1. the reaction W(CH2)(CH3)* → W(CH3)* + CH2* on W(110): harmonic transition-state theory on RPBE//rev-vdW-DF2 log10 of the rate constant of the forward reaction in s⁻¹ at 200 °C 10.6, log10 of the rate constant of the forward reaction in s⁻¹ at 300 °C 11.3, log10 of the rate constant of the forward reaction in s⁻¹ at 400 °C 11.8, log₁₀(k_−1/s⁻¹), reverse step, per site with θ = 1 for each reacting adsorbate, T = 300 °C 7.6
2. α-cristobalite SiO$_{2}$(101) with single silanols (one OH per surface Si) at 4.9 per nm², reaction O-HfCl3* + H2 → O-HfHCl2* + HCl (co-reactant's ligand exchange; following O-H* + HfCl4 → O-HfCl3* + HCl; the grafted Hf is bonded to one O and one OH of the surface), periodic surface cell, 1.63 nm²: ωB97M-V//r²SCAN+rVV10 (remark: r2SCAN+rVV10 missed its lab check on barriers) ΔE‡ (from the adsorbed state) 1.86 eV, energy of the transition state above the separated reactants 1.77 eV, E$_{b}$,rev referenced to the adsorbed products 0.15 eV, max(E$_{j}$ − E$_{i}$) over all states i and later states j of the reaction path, including the desorbed state 1.95 eV
3. self-trapped holes (a peroxide at charge +2) in amorphous Ga2O3, on atoms within a few Å of an O site at the top of the valence band, originally bonded to Ga at 1.78 Å, Ga at 1.78 Å, Fermi level at the conduction band minimum, against the perfect film: HSE06 (remark: a learned potential made the glass; not checked against measurements, and a related check on crystals missed; one site in one model) formation energy at charge +2 5.33 eV
4. gas-phase dissociation SnH2(thf) → SnH(thf) + H, thf: tetrahydrofuran: CCSD(T)//ωB97X-D3(BJ) (remark: not checked against measurements) BDE at 0 K 2.77 eV
5. hydrogen-free a-SiOC containing 9 at.% carbon (Si$_{42}$C$_{10}$O$_{64}$ cell), one CH4 molecule, single-cell bottleneck in a ring containing 8 silicon, 2 carbon and 6 oxygen atoms, center-to-nearest-atom distance 1.42 Å in the pristine glass, closest approach 2.03 Å between H and O: transition-state theory on r²SCAN+rVV10 (remark: not checked against measurements; the glass is a bond-switching model; uncertain by an order of magnitude or more; a real film may be far more permeable) log_10 of the 200 °C dilute-gas permeability through that cell, expressed in mol s⁻¹ m⁻¹ Pa⁻¹ -65.2, log_10 of the 400 °C dilute-gas permeability through that cell, expressed in mol s⁻¹ m⁻¹ Pa⁻¹ -50.5, log_10 of the 900 °C dilute-gas permeability through that cell, expressed in mol s⁻¹ m⁻¹ Pa⁻¹ -35.6
6. pristine Si(100) in the p(2×2) asymmetric-dimer structure, band of the rock of CH3 bonded to Si (mixed with the antisymmetric Si-C stretch of CH3 bonded to Si; the 2nd highest in wavenumber of 3 such; 2 modes per cell) at the reacting site after the step SiMe3Cl → SiMe3* + Cl*, supercell cross-section 1.2 nm²: rev-vdW-DF2 (remark: not checked against measurements; the product may have lower forms) IR intensity per cell from the dynamic dipole normal to the surface 0.9 km/mol
7. SrTiO$_{3}$–CaTiO$_{3}$ perovskite superlattice with (111) orientation, P1 phase, stress-free 3/1 cation-layer sequence, a ≤ b ≤ c along the pseudocubic axes: r²SCAN+rVV10 (remark: not checked against measurements; functionals disagree on how polar it is; omits the quantum motion that keeps real SrTiO3 non-polar) mean Ti polar displacement along the a axis 0.054 Å, average b-axis polar displacement of titanium atoms 0.056 Å, site-averaged Ti polar displacement δ$_{c}$ 0.054 Å
8. bare Cu(111), reaction RuO4 → RuO3* + O* at a full inhibitor layer of ethanol (bound by EtOH → C2H5O* + ½ H2; 4.7 per nm²), 1.48 nm² cell: optB88-vdW//r²SCAN+rVV10 (remark: not checked against measurements; the inhibitors move aside, over an unknown barrier) adsorbed-product state energy with respect to the isolated reactants -2.26 eV